Simulation summary

formula & space group & case & theory & remark & result \\
\hline
MgCd$_{2}$Hg$_{3}$Se$_{6}$ & P3m1 & +3% uniaxial strain along [1-100], other dimensions held & DFT (PBEsol) & - & energy relative to the unstrained cell 5.476 meV/atom; uniaxial stress, positive in tension 2.189 GPa \\
ScBi2FeO6 & R3 & - & DFT (PBEsol) & not the ground state & hole mass (harmonic mean over directions) 2.911 m_e; shear modulus (Hill average) 43.07 GPa; Young's modulus (Hill average) 114.3 GPa; elastic constant C11 216.5 GPa; elastic constant C12 123.7 GPa; elastic constant C13 58.00 GPa \\
zinc blende Si$_{0.5}$Ge$_{0.5}$ & - & - & r2SCAN meta-GGA & - & volume 21 Å³/atom \\
Au3CuSn2 & Immm & - & PET-OMAD-S (machine-learned potential) & - & volume 19 Å³/atom \\